{"compound": "subsurface F interstitial at the Al-terminated RuAl(100) surface", "system": "the most weakly bound atom of an adsorbed layer of 9.8 F atoms/nm² (7 per cell), with the others left on the surface, most stable site 2.15 to 4.3 Å deep", "method": "r2SCAN+rVV10 on rescaled rev-vdW-DF2 geometries", "remark": "the same calculation in rev-vdW-DF2 missed its lab check on pure metals", "energy relative to F on the surface [eV]": 5.12}
{"compound": "subsurface interstitial F under the Si-terminated PtSi(011) surface", "system": "axes b < a < c, the most weakly bound atom of an adsorbed layer of 10.1 F atoms/nm² (8 per cell), with the others left on the surface, most stable site 2.37 to 4.73 Å deep", "method": "RPBE on rescaled rev-vdW-DF2 geometries", "remark": "the same calculation in rev-vdW-DF2 missed its lab check on pure metals; the layer reconstructs the surface, and other reconstructions may be lower; metastable, as a structure with a displaced host atom lies lower; reference state: metastable, as a structure with a displaced host atom lies lower", "energy relative to F on the surface [eV]": 3.87}